Calculated properties

[r²SCAN with half a core hole] amorphous Ga-Zn oxide (Ga:Zn = 1:2), O atom (neighbours Ga at 1.91 Å (which has 4 O), Zn at 2.00 Å (4 O), Zn at 2.00 Å (4 O), Zn at 2.04 Å (4 O)), defect-free, quenched sample 5, 1 eV broadening, energy scale calibrated to ZnO's measured peak (remark: not checked against measurements; a learned potential made the glass): peak cross-section of the O K-edge absorption (1st of 3 peaks) = 1.03 Mb, peak cross-section of the O K-edge absorption (2nd of 3 peaks) = 1.03 Mb, peak cross-section of the O K-edge absorption (3rd of 3 peaks) = 1.12 Mb
[r²SCAN with a full core hole] amorphous InGaZnO4, O atom (neighbours Ga at 1.84 Å (which has 4 O), Zn at 2.02 Å (4 O), In at 2.11 Å (5 O); 3.22 Å from the defect) at an O vacancy (charge +2; the missing O was bonded to 4 Zn; nearest metals Zn at 2.3 Å, Zn at 2.4 Å, Zn at 2.4 Å, Zn at 3.3 Å and Zn at 3.4 Å), 1 eV broadening, energy scale calibrated to ZnO's measured peak (remark: not checked against measurements; a learned potential made the glass): peak cross-section of the O K-edge absorption (1st of 3 peaks) = 1.53 Mb, peak cross-section of the O K-edge absorption (2nd of 3 peaks) = 0.54 Mb, peak cross-section of the O K-edge absorption (3rd of 3 peaks) = 0.57 Mb
[r²SCAN with a full core hole] amorphous oxide with a metal composition of In:Ga:Zn = 1:4:1, O atom (neighbours Ga at 1.90 Å (which has 4 O), Zn at 1.99 Å (5 O), Ga at 2.00 Å (3 O); 2.53 Å from the defect) at an O vacancy (charge 0; the missing O was bonded to 3 Ga; nearest metals Ga at 2.2 Å, Ga at 2.3 Å, Ga at 2.3 Å, Zn at 2.8 Å and Ga at 3.1 Å), broadening width 1 eV, energies corrected to reproduce the experimental peak in ZnO (remark: not checked against measurements; a learned potential made the glass; includes a lasting rearrangement of the glass): peak cross-section of the O K-edge absorption (1st of 3 peaks) = 1.42 Mb, peak cross-section of the O K-edge absorption (2nd of 3 peaks) = 0.66 Mb, peak cross-section of the O K-edge absorption (3rd of 3 peaks) = 0.66 Mb
[r²SCAN with half a core hole] amorphous indium zinc oxide with an atomic In:Zn ratio of 1:1, O atom (neighbours Zn at 1.89 Å (which has 3 O), Zn at 1.99 Å (4 O), Zn at 2.10 Å (6 O), In at 2.19 Å (6 O); 2.65 Å from the defect) at an O vacancy (charge 0; the missing O was bonded to 1 In and 3 Zn; nearest metals In at 1.9 Å, Zn at 2.0 Å, Zn at 2.3 Å, Zn at 2.4 Å and In at 2.9 Å), broadening width 1 eV, energies corrected to reproduce the experimental peak in ZnO (remark: not checked against measurements; a learned potential made the glass; it may ionize in a larger cell): peak cross-section of the O K-edge absorption (1st of 3 peaks) = 1.18 Mb, peak cross-section of the O K-edge absorption (2nd of 3 peaks) = 0.85 Mb, peak cross-section of the O K-edge absorption (3rd of 3 peaks) = 0.71 Mb
[r²SCAN with a full core hole] amorphous indium gallium oxide with an atomic In:Ga ratio of 1:1, O atom (neighbours Ga at 1.87 Å (which has 4 O), Ga at 1.99 Å (5 O), In at 2.06 Å (4 O); 3.91 Å from the defect) at an O vacancy (charge 0; the missing O was bonded to 3 Ga; nearest metals Ga at 1.4 Å, Ga at 1.9 Å, Ga at 2.3 Å, In at 3.4 Å and Ga at 3.7 Å), broadening width 1 eV, energies corrected to reproduce the experimental peak in ZnO (remark: not checked against measurements; a learned potential made the glass): peak cross-section of the O K-edge absorption (1st of 5 peaks) = 1.01 Mb, peak cross-section of the O K-edge absorption (2nd of 5 peaks) = 0.74 Mb, peak cross-section of the O K-edge absorption (3rd of 5 peaks) = 0.69 Mb, peak cross-section of the O K-edge absorption (4th of 5 peaks) = 0.77 Mb, peak cross-section of the O K-edge absorption (5th of 5 peaks) = 0.51 Mb
[r²SCAN with half a core hole] amorphous indium zinc oxide with an atomic In:Zn ratio of 1:5, O atom (neighbours Zn at 1.99 Å (which has 5 O), Zn at 2.00 Å (4 O), Zn at 2.01 Å (4 O), Zn at 2.03 Å (4 O)), defect-free, melt-quenched sample 3, broadened by 1 eV, energy scale aligned to the experimental peak of ZnO (remark: not checked against measurements; a learned potential made the glass): peak cross-section of the O K-edge absorption (1st of 2 peaks) = 1.39 Mb, peak cross-section of the O K-edge absorption (2nd of 2 peaks) = 0.52 Mb
[LAK with a full core hole on r²SCAN geometries] amorphous oxide with a metal composition of In:Ga:Zn = 5:1:3, O atom (neighbours Zn at 1.93 Å (which has 4 O), In at 2.15 Å (6 O), In at 2.17 Å (5 O), In at 2.22 Å (5 O)), defect-free, melt-quenched sample 2, broadened by 1 eV, energy scale aligned to the experimental peak of ZnO (remark: not checked against measurements; a learned potential made the glass): peak cross-section of the O K-edge absorption (1st of 4 peaks) = 0.75 Mb, peak cross-section of the O K-edge absorption (2nd of 4 peaks) = 0.79 Mb, peak cross-section of the O K-edge absorption (3rd of 4 peaks) = 0.77 Mb, peak cross-section of the O K-edge absorption (4th of 4 peaks) = 0.88 Mb
[r²SCAN with half a core hole] amorphous oxide with a metal composition of In:Ga:Zn = 5:1:6, O atom (of a hydroxyl; neighbours Zn at 2.04 Å (which has 4 O), Zn at 2.22 Å (5 O), In at 2.52 Å (6 O); H at 0.970 Å; 0.97 Å from the defect) at interstitial H (charge +1; as a hydroxyl; nearest metals Zn at 2.4 Å, Ga at 2.6 Å, Zn at 2.6 Å, Zn at 2.7 Å and In at 2.8 Å), broadening width 1 eV, energies corrected to reproduce the experimental peak in ZnO (remark: not checked against measurements; a learned potential made the glass): peak cross-section of the O K-edge absorption (the only peak) = 1.38 Mb
[r²SCAN with half a core hole] amorphous oxide with a metal composition of In:Ga:Zn = 3:1:1, O atom (of a hydroxyl; neighbours In at 2.17 Å (which has 5 O), In at 2.37 Å (6 O), In at 2.55 Å (6 O); H at 0.993 Å; 0.99 Å from the defect) at interstitial H (charge +1; as a hydroxyl; nearest metals In at 2.4 Å, Zn at 2.6 Å, In at 2.6 Å, In at 2.9 Å and Ga at 3.0 Å), broadening width 1 eV, energies corrected to reproduce the experimental peak in ZnO (remark: not checked against measurements; a learned potential made the glass): peak cross-section of the O K-edge absorption (1st of 5 peaks) = 0.82 Mb, peak cross-section of the O K-edge absorption (2nd of 5 peaks) = 1.18 Mb, peak cross-section of the O K-edge absorption (3rd of 5 peaks) = 1.20 Mb, peak cross-section of the O K-edge absorption (4th of 5 peaks) = 0.98 Mb, peak cross-section of the O K-edge absorption (5th of 5 peaks) = 0.49 Mb
[r²SCAN with a full core hole] amorphous indium gallium oxide with an atomic In:Ga ratio of 1:5, O atom (of a hydroxyl; neighbours Ga at 1.84 Å (which has 4 O), Ga at 1.89 Å (5 O); H at 1.027 Å; 1.03 Å from the defect) at interstitial H (charge +1; as a hydroxyl; nearest metals Ga at 2.3 Å, Ga at 2.5 Å, In at 2.8 Å, Ga at 2.8 Å and In at 3.3 Å), broadening width 1 eV, energies corrected to reproduce the experimental peak in ZnO (remark: not checked against measurements; a learned potential made the glass; includes a lasting rearrangement of the glass): peak cross-section of the O K-edge absorption (1st of 2 peaks) = 0.74 Mb, peak cross-section of the O K-edge absorption (2nd of 2 peaks) = 1.39 Mb
[r²SCAN with a full core hole] amorphous oxide with a metal composition of In:Ga:Zn = 1:1:4, O atom (neighbours Ga at 1.87 Å (which has 5 O), Zn at 2.02 Å (4 O), Ga at 2.10 Å (5 O), In at 2.25 Å (5 O)), defect-free, melt-quenched sample 6, broadened by 1 eV, energy scale aligned to the experimental peak of ZnO (remark: not checked against measurements; a learned potential made the glass): peak cross-section of the O K-edge absorption (1st of 2 peaks) = 0.86 Mb, peak cross-section of the O K-edge absorption (2nd of 2 peaks) = 0.96 Mb
[r²SCAN with half a core hole] amorphous oxide with a metal composition of In:Ga:Zn = 1:1:2, O atom (neighbours Zn at 1.96 Å (which has 4 O), Zn at 1.98 Å (4 O), Zn at 2.01 Å (4 O), In at 2.20 Å (6 O); 2.57 Å from the defect) at an O vacancy (charge 0; the missing O was bonded to 1 Ga and 3 Zn; nearest metals Ga at 1.4 Å, Zn at 1.7 Å, Zn at 2.0 Å, Zn at 2.2 Å and In at 2.9 Å), broadening width 1 eV, energies corrected to reproduce the experimental peak in ZnO (remark: not checked against measurements; a learned potential made the glass): peak cross-section of the O K-edge absorption (1st of 3 peaks) = 1.38 Mb, peak cross-section of the O K-edge absorption (2nd of 3 peaks) = 0.73 Mb, peak cross-section of the O K-edge absorption (3rd of 3 peaks) = 0.82 Mb
[LAK with a full core hole on r²SCAN geometries] amorphous indium gallium oxide with an atomic In:Ga ratio of 1:2, O atom (neighbours Ga at 1.90 Å (which has 4 O), Ga at 2.02 Å (6 O), In at 2.08 Å (5 O), In at 2.49 Å (6 O)), defect-free, melt-quenched sample 6, broadened by 1 eV, energy scale aligned to the experimental peak of ZnO (remark: not checked against measurements; a learned potential made the glass): peak cross-section of the O K-edge absorption (1st of 3 peaks) = 1.17 Mb, peak cross-section of the O K-edge absorption (2nd of 3 peaks) = 0.78 Mb, peak cross-section of the O K-edge absorption (3rd of 3 peaks) = 0.84 Mb
[r²SCAN with half a core hole] amorphous In-Ga-Zn oxide (In:Ga:Zn = 2:1:1), O atom (neighbours Zn at 2.06 Å (which has 4 O), In at 2.16 Å (5 O), In at 2.20 Å (6 O), In at 2.22 Å (6 O)), defect-free, quenched sample 7, 1 eV broadening, energy scale calibrated to ZnO's measured peak (remark: not checked against measurements; a learned potential made the glass): peak cross-section of the O K-edge absorption (1st of 3 peaks) = 0.87 Mb, peak cross-section of the O K-edge absorption (2nd of 3 peaks) = 1.06 Mb, peak cross-section of the O K-edge absorption (3rd of 3 peaks) = 0.84 Mb
[r²SCAN with half a core hole] amorphous In2O3, O atom (neighbours In at 2.14 Å (which has 5 O), In at 2.15 Å (6 O), In at 2.21 Å (5 O), In at 2.38 Å (6 O); 2.42 Å from the defect) at an O vacancy (charge 0; the missing O was bonded to 4 In; nearest metals In at 2.0 Å, In at 2.2 Å, In at 2.5 Å, In at 2.5 Å and In at 3.4 Å), 1 eV broadening, energy scale calibrated to ZnO's measured peak (remark: not checked against measurements; a learned potential made the glass; it may ionize in a larger cell): peak cross-section of the O K-edge absorption (1st of 3 peaks) = 1.04 Mb, peak cross-section of the O K-edge absorption (2nd of 3 peaks) = 0.71 Mb, peak cross-section of the O K-edge absorption (3rd of 3 peaks) = 1.09 Mb
[r²SCAN with a full core hole] amorphous Ga2O3, O atom (neighbours Ga at 1.83 Å (which has 4 O), Ga at 1.93 Å (5 O), Ga at 1.97 Å (4 O); 3.03 Å from the defect) at an O vacancy (charge 0; the missing O was bonded to 3 Ga; nearest metals Ga at 1.4 Å, Ga at 1.7 Å, Ga at 2.3 Å, Ga at 3.3 Å and Ga at 3.4 Å), 1 eV broadening, energy scale calibrated to ZnO's measured peak (remark: not checked against measurements; a learned potential made the glass; includes a lasting rearrangement of the glass): peak cross-section of the O K-edge absorption (1st of 2 peaks) = 1.03 Mb, peak cross-section of the O K-edge absorption (2nd of 2 peaks) = 1.14 Mb
[LAK with a full core hole on r²SCAN geometries] amorphous Ga-Zn oxide (Ga:Zn = 2:1), O atom (of a hydroxyl; neighbours Zn at 1.98 Å (which has 4 O), Ga at 2.03 Å (5 O); H at 0.968 Å; 0.97 Å from the defect) at interstitial H (charge +1; as a hydroxyl; nearest metals Zn at 2.3 Å, Ga at 2.4 Å, Zn at 2.8 Å, Ga at 3.0 Å and Ga at 3.1 Å), 1 eV broadening, energy scale calibrated to ZnO's measured peak (remark: not checked against measurements; a learned potential made the glass): peak cross-section of the O K-edge absorption (1st of 3 peaks) = 1.74 Mb, peak cross-section of the O K-edge absorption (2nd of 3 peaks) = 0.97 Mb, peak cross-section of the O K-edge absorption (3rd of 3 peaks) = 0.59 Mb
[r²SCAN with half a core hole] amorphous indium zinc oxide with an atomic In:Zn ratio of 1:2, O atom (neighbours Zn at 2.00 Å (which has 4 O), In at 2.12 Å (5 O), In at 2.17 Å (5 O), In at 2.42 Å (6 O); 2.68 Å from the defect) at an O vacancy (charge +2; the missing O was bonded to 2 In and 2 Zn; nearest metals Zn at 2.2 Å, Zn at 2.7 Å, In at 2.8 Å, In at 3.0 Å and Zn at 3.1 Å), broadening width 1 eV, energies corrected to reproduce the experimental peak in ZnO (remark: not checked against measurements; a learned potential made the glass): peak cross-section of the O K-edge absorption (1st of 3 peaks) = 1.03 Mb, peak cross-section of the O K-edge absorption (2nd of 3 peaks) = 0.79 Mb, peak cross-section of the O K-edge absorption (3rd of 3 peaks) = 0.84 Mb
[r²SCAN with half a core hole] amorphous oxide with a metal composition of In:Ga:Zn = 1:2:1, O atom (of a hydroxyl; neighbours Ga at 1.95 Å (which has 5 O), Zn at 1.97 Å (4 O); H at 0.990 Å; 0.99 Å from the defect) at interstitial H (charge +1; as a hydroxyl; nearest metals Zn at 2.2 Å, Zn at 2.6 Å, Ga at 2.7 Å, Ga at 2.8 Å and In at 2.9 Å), broadening width 1 eV, energies corrected to reproduce the experimental peak in ZnO (remark: not checked against measurements; a learned potential made the glass): peak cross-section of the O K-edge absorption (1st of 3 peaks) = 0.89 Mb, peak cross-section of the O K-edge absorption (2nd of 3 peaks) = 1.30 Mb, peak cross-section of the O K-edge absorption (3rd of 3 peaks) = 1.19 Mb
[LAK with a full core hole on r²SCAN geometries] amorphous indium zinc oxide with an atomic In:Zn ratio of 5:1, O atom (of a hydroxyl; neighbours Zn at 2.04 Å (which has 4 O), In at 2.20 Å (6 O), Zn at 2.25 Å (4 O); H at 0.965 Å; 0.97 Å from the defect) at interstitial H (charge +1; as a hydroxyl; nearest metals Zn at 2.6 Å, In at 2.7 Å, Zn at 2.8 Å, In at 2.9 Å and In at 3.2 Å), broadening width 1 eV, energies corrected to reproduce the experimental peak in ZnO (remark: not checked against measurements; a learned potential made the glass): peak cross-section of the O K-edge absorption (1st of 3 peaks) = 1.43 Mb, peak cross-section of the O K-edge absorption (2nd of 3 peaks) = 0.83 Mb, peak cross-section of the O K-edge absorption (3rd of 3 peaks) = 0.44 Mb
[r²SCAN with a full core hole] amorphous indium gallium oxide with an atomic In:Ga ratio of 2:1, O atom (neighbours Ga at 1.86 Å (which has 4 O), Ga at 2.08 Å (4 O), In at 2.13 Å (5 O), In at 2.47 Å (6 O); 2.46 Å from the defect) at an O vacancy (charge 0; the missing O was bonded to 1 In and 2 Ga; nearest metals In at 1.8 Å, Ga at 1.8 Å, Ga at 2.7 Å, Ga at 3.0 Å and In at 3.6 Å), broadening width 1 eV, energies corrected to reproduce the experimental peak in ZnO (remark: not checked against measurements; a learned potential made the glass; the structure isn't a minimum in HSE06; it may ionize in a larger cell): peak cross-section of the O K-edge absorption (1st of 3 peaks) = 1.00 Mb, peak cross-section of the O K-edge absorption (2nd of 3 peaks) = 0.82 Mb, peak cross-section of the O K-edge absorption (3rd of 3 peaks) = 0.85 Mb
[LAK with a full core hole on r²SCAN geometries] amorphous oxide with a metal composition of In:Ga:Zn = 3:1:2, O atom (neighbours Zn at 1.98 Å (which has 4 O), Zn at 1.99 Å (5 O), In at 2.12 Å (6 O), In at 2.26 Å (5 O)), defect-free, melt-quenched sample 6, broadened by 1 eV, energy scale aligned to the experimental peak of ZnO (remark: not checked against measurements; a learned potential made the glass): peak cross-section of the O K-edge absorption (1st of 3 peaks) = 1.14 Mb, peak cross-section of the O K-edge absorption (2nd of 3 peaks) = 0.72 Mb, peak cross-section of the O K-edge absorption (3rd of 3 peaks) = 0.35 Mb
[LAK with a full core hole on r²SCAN geometries] amorphous oxide with a metal composition of In:Ga:Zn = 10:1:1, O atom (neighbours In at 2.11 Å (which has 5 O), In at 2.20 Å (5 O), In at 2.21 Å (5 O), In at 2.30 Å (4 O); 2.7 Å from the defect) at an O vacancy (charge 0; the missing O was bonded to 4 In; nearest metals In at 1.5 Å, In at 1.9 Å, In at 2.4 Å, In at 2.6 Å and In at 3.7 Å), broadening width 1 eV, energies corrected to reproduce the experimental peak in ZnO (remark: not checked against measurements; a learned potential made the glass; includes a lasting rearrangement of the glass): peak cross-section of the O K-edge absorption (1st of 2 peaks) = 1.06 Mb, peak cross-section of the O K-edge absorption (2nd of 2 peaks) = 0.68 Mb
[LAK with a full core hole on r²SCAN geometries] amorphous oxide with a metal composition of In:Ga:Zn = 4:1:1, O atom (neighbours In at 2.02 Å (which has 5 O), In at 2.03 Å (6 O), Zn at 2.09 Å (5 O); 3.99 Å from the defect) at an O vacancy (charge +2; the missing O was bonded to 4 In; nearest metals In at 2.0 Å, In at 2.6 Å, In at 2.6 Å, In at 2.7 Å and In at 3.6 Å), broadening width 1 eV, energies corrected to reproduce the experimental peak in ZnO (remark: not checked against measurements; a learned potential made the glass; includes a lasting rearrangement of the glass): peak cross-section of the O K-edge absorption (1st of 4 peaks) = 0.79 Mb, peak cross-section of the O K-edge absorption (2nd of 4 peaks) = 0.71 Mb, peak cross-section of the O K-edge absorption (3rd of 4 peaks) = 0.65 Mb, peak cross-section of the O K-edge absorption (4th of 4 peaks) = 0.41 Mb
[r²SCAN with half a core hole] amorphous gallium zinc oxide with an atomic Ga:Zn ratio of 1:5, O atom (neighbours Zn at 1.93 Å (which has 3 O), Zn at 1.97 Å (4 O), Zn at 2.01 Å (4 O), Zn at 2.02 Å (4 O); 2.79 Å from the defect) at an O vacancy (charge 0; the missing O was bonded to 5 Zn; nearest metals Zn at 1.9 Å, Zn at 2.0 Å, Zn at 2.1 Å, Zn at 2.4 Å and Zn at 2.6 Å), broadening width 1 eV, energies corrected to reproduce the experimental peak in ZnO (remark: not checked against measurements; a learned potential made the glass): peak cross-section of the O K-edge absorption (1st of 2 peaks) = 1.13 Mb, peak cross-section of the O K-edge absorption (2nd of 2 peaks) = 0.56 Mb
[r²SCAN with half a core hole] amorphous gallium zinc oxide with an atomic Ga:Zn ratio of 5:1, O atom (neighbours Ga at 1.79 Å (which has 4 O), Zn at 1.96 Å (4 O), Zn at 1.99 Å (4 O), Zn at 2.38 Å (5 O)), defect-free, melt-quenched sample 6, broadened by 1 eV, energy scale aligned to the experimental peak of ZnO (remark: not checked against measurements; a learned potential made the glass): peak cross-section of the O K-edge absorption (1st of 2 peaks) = 1.14 Mb, peak cross-section of the O K-edge absorption (2nd of 2 peaks) = 1.11 Mb
[r²SCAN with half a core hole] amorphous oxide with a metal composition of In:Ga:Zn = 1:3:2, O atom (of a hydroxyl; neighbours Zn at 1.91 Å (which has 4 O), Zn at 2.01 Å (4 O), Zn at 2.09 Å (5 O); H at 0.993 Å; 0.99 Å from the defect) at interstitial H (charge +1; as a hydroxyl; nearest metals Ga at 2.3 Å, Zn at 2.4 Å, Zn at 2.4 Å, Ga at 2.7 Å and Zn at 2.7 Å), broadening width 1 eV, energies corrected to reproduce the experimental peak in ZnO (remark: not checked against measurements; a learned potential made the glass): peak cross-section of the O K-edge absorption (1st of 3 peaks) = 0.83 Mb, peak cross-section of the O K-edge absorption (2nd of 3 peaks) = 1.69 Mb, peak cross-section of the O K-edge absorption (3rd of 3 peaks) = 0.47 Mb
[LAK with a full core hole on r²SCAN geometries] amorphous oxide with a metal composition of In:Ga:Zn = 3:2:1, mean spectrum of 8 random O atoms, defect-free, melt-quenched sample 7, broadened by 1 eV, energy scale aligned to the experimental peak of ZnO (remark: not checked against measurements; a learned potential made the glass): peak cross-section of the O K-edge absorption (1st of 2 peaks) = 0.93 Mb, peak cross-section of the O K-edge absorption (2nd of 2 peaks) = 0.75 Mb
[r²SCAN with a full core hole] amorphous In-Ga-Zn oxide (In:Ga:Zn = 2:3:1), O atom (neighbours Ga at 1.84 Å (which has 4 O), Ga at 1.84 Å (5 O), In at 2.21 Å (6 O)), defect-free, quenched sample 2, 1 eV broadening, energy scale calibrated to ZnO's measured peak (remark: not checked against measurements; a learned potential made the glass): peak cross-section of the O K-edge absorption (1st of 3 peaks) = 1.27 Mb, peak cross-section of the O K-edge absorption (2nd of 3 peaks) = 0.81 Mb, peak cross-section of the O K-edge absorption (3rd of 3 peaks) = 0.78 Mb
[LAK with a full core hole on r²SCAN geometries] amorphous In-Ga-Zn oxide (In:Ga:Zn = 2:1:3), O atom (neighbours Ga at 1.85 Å (which has 4 O), Zn at 1.87 Å (4 O), In at 2.21 Å (5 O)), defect-free, quenched sample 1, 1 eV broadening, energy scale calibrated to ZnO's measured peak (remark: not checked against measurements; a learned potential made the glass): peak cross-section of the O K-edge absorption (1st of 3 peaks) = 0.76 Mb, peak cross-section of the O K-edge absorption (2nd of 3 peaks) = 0.87 Mb, peak cross-section of the O K-edge absorption (3rd of 3 peaks) = 0.63 Mb